DFT results

Task: estimate the r²SCAN result for H1 Li2 [P-3m1, No. 164].
Answer: average DOS within approximately ±0.2 eV of the Fermi level 0.154 states/eV per atom and Fermi-surface average of vF 7.817 10⁵ m/s